Computed values

When GaSc2Y3N6 in P3m1, no. 156 is calculated with PBEsol, the average volume per atom is 12.4 Å^3/atom.